Computed values

FeCo2Pt in P4mm, #99, neutral C interstitial defect, simulation box of 32 atoms
functional: GGA-PBEsol
DOS near E_F (about ±0.4 eV): 0.993 states/eV per atom
electron spin polarization in an energy window around E_F: -47.04 %
total magnetization of the cell: 48.23 μB
largest local spin magnetic moment μ_spin: 2.687 μB

In2Al in Fddd, #70, neutral interstitial Al, simulation box of 36 atoms
functional: LDA
DOS near E_F (about ±0.4 eV): 0.430 states/eV per atom